Computed values

transition-state theory on HSE06-D3(BJ)//r2SCAN+rVV10 predicts that the etch step (*O)2SiF2 + H2O(g) → (*O)SiF2(OH) + *OH (H2O breaking the Si-O back bond) on α-quartz SiO2(0001) with 9.7 × 10¹⁴ F atoms/cm² (1.44 nm² cell) (remark: r2SCAN+rVV10 missed its lab check on barriers; a higher saddle may lie on the way) has a log10 of the rate of crossing the barrier in s⁻¹ (from the gas at 1 Torr, per free site, 25 °C) of -12.9, a log10 of the rate of crossing the barrier in s⁻¹ (from the gas at 1 Torr, per free site, 250 °C) of -6.6, a log10 of the rate of crossing the barrier in s⁻¹ (from the gas at 1 Torr, per free site, 600 °C) of -3.1, a log10 of the rate constant of crossing the barrier in s⁻¹ (from the adsorbed state, 25 °C) of -7.1 and a log10 of the rate constant of crossing the barrier in s⁻¹ (from the adsorbed state, 250 °C) of 0.7.
vdW-DF2 gives COS on unpassivated TiN(100) (coverage 0.86 per nm², intact) (remark: the same calculation in r2SCAN+rVV10 missed its lab check) an adsorption energy (negative if bound) of -0.85 eV.
ωB97X-D3(BJ) predicts that gaseous Ru(C4H6)(CO)2⁺ (doublet, cation of: (butadiene)dicarbonylruthenium) has a shortest Ru-C distance (center to ligand) of 1.939 Å, a longest Ru-C distance (center to ligand) of 2.370 Å, a C-Ru-C angle of 91 degrees and a C-Ru-C4H6 angle of 135 degrees.
PBEsol on r2SCAN geometries predicts that W-site Co (Co_W) in NW in Pm-3m (remark: not checked against measurements) has a solution energy (against bulk Co and bulk W) of 2.23 eV.
r2SCAN+rVV10 gives the reaction SiPh(OMe)3 → SiPh(OMe)2* + OMe* (SiPh(OMe)3 = trimethoxy(phenyl)silane) on Mo (110), bare (1.12 nm² cell) (remark: crowded by its periodic images) a Si-O distance at the transition state (a bond that the reaction breaks) of 2.12 Å, a lower bound on the transition state's imaginary frequency of 194 cm-1 and a zero-point correction to the transition-state energy (relative to the separated reactants) of -0.15 eV.
rev-vdW-DF2 predicts that RuH(PF2)2(PF3)2(a) → Ru(PF2)2(PF3)2(a) + H(a) on the Ru(0001) facet (remark: this method puts whole depositions too far uphill; a bond is so stretched that an adsorbate may be little more than its pieces) has a reaction energy (each species adsorbed separately) of -0.24 eV.
r2SCAN-D4//ωB97X-D3(BJ) predicts that the reactant complex of the gas-phase oxidative addition Rh(hfac)(CO) + NH3 → RhH(hfac)(NH2)(CO) (singlet; hfac: hexafluoroacetylacetonate) (remark: not checked against measurements) has an enthalpy at 298 K relative to the separated reactants of -187.8 kJ/mol.
HSE06 (relaxed in HSE06) + transition-state theory with r2SCAN prefactors gives O-site vacancy in 1:1 Ga:Zn amorphous oxide (cation atomic ratio) (162-atom sample no. 4) (remark: a learned potential made the glass; not checked against measurements; corrected for the glass's own relaxation) a log10 of the defect's diffusivity in cm²/s (charge +2, at 100 °C) of -26.1, a log10 of the defect's diffusivity in cm²/s (charge +2, at 200 °C) of -20.8, a log10 of the defect's diffusivity in cm²/s (charge +2, at 300 °C) of -17.3 and a log10 of the defect's diffusivity in cm²/s (charge +2, at 400 °C) of -15.0.
LAK + Boltzmann transport with a constant mean free path gives Be17Nb2 in R-3m (r2SCAN structure) (remark: not checked against measurements) a transverse orbital magnetoresistance Δρ/ρ (averaged over three axes, with field times mean free path at 100 T nm) of 1.8 %, a transverse orbital magnetoresistance Δρ/ρ (averaged over three axes, with field times mean free path at 1000 T nm) of 45 %, a longitudinal orbital magnetoresistance Δρ/ρ (averaged over three axes, with field times mean free path at 100 T nm) of 1.2 % and a longitudinal orbital magnetoresistance Δρ/ρ (averaged over three axes, with field times mean free path at 1000 T nm) of 34 %.
r2SCAN+rVV10 gives SiH(NMe2)3 adsorbed on a free monolayer of MoS2, with one top S in 16 missing (coverage 0.72 per nm², intact) (remark: not checked against measurements; the gap nearly closes, so it's sensitive to the cell and method) an adsorption energy (negative if bound) of -0.67 eV.
optB88-vdW//r2SCAN+rVV10 predicts that the reaction Hf(OiPr)4 → C12H27HfO4* + H* (by C-H scission; Hf(OiPr)4 = tetraisopropoxohafnium) at a full inhibitor layer of aniline (bound by aniline → C6H6N* + ½ H2; 2.0 per nm²) on W (110), bare (1.48 nm² cell) (remark: not checked against measurements; no path to this product was searched) has a reaction energy (from the separated reactants to the adsorbed products) of -1.90 eV.
r2SCAN ΔSCF on r2SCAN+rVV10 geometries gives a C atom (bonded to 3 C) of intact adsorbed Pt(MeCp)Me3 on bare Si(100), with buckled dimers (p(2×2)) (coverage 0.85 per nm²) (remark: not checked against measurements; partly dissociated, with a bond stretched by over 18%; at best metastable, as a reacted form is lower) an initial-state part of the C 1s shift (relative to C bonded to 3 C and Pt in gaseous Pt(MeCp)Me3) of 0.29 eV.